{"formula": "the aqueous cleavage of the Al-O bond of Al(OH)2(H2O)-OSi(OH)3 (a cluster model of a silicate of Al) by two HF", "case": "3 further explicit waters, etchant at 1 mol/L, its parts already together, a path on which the metal first binds the new group", "xc": "LC-ωPBE-D3(BJ)/SMD//B3LYP-D4", "remark": "this method missed its lab check; the change with temperature is unreliable; the metal has fewer neighbors than in many solids, so may react far more easily than its film; the metal may hold too few waters; ωB97M-V's barriers on metals are below measured ones; forms with a further bridge, which can be much lower, were left out", "decadic logarithm of the Eyring–Polanyi rate per bond in s⁻¹ at 80 °C with the pre-formed etchant complex at 1 mol dm⁻³": 6.7}
{"formula": "substrate-free ultrathin HfO2 film (polar orthorhombic Pmn21 parent phase, (010) orientation, 8 cation layers)", "case": "indices in the a, b, c = 3.4, 5.1, 3.8 Å setting, adsorbate-free", "xc": "r2SCAN+rVV10", "remark": "not checked against measurements; it may have no barrier to the lower form; only metastable", "surface stress σs parallel to the 5.09 Å side of the cell (+ tensile, − compressive) [N/m]": 1.24, "surface stress component perpendicular to the 5.09 Å axis (positive in tension) [N/m]": 1.79, "surface shear stress magnitude along the 5.09 Å cell vector [N/m]": 2.53}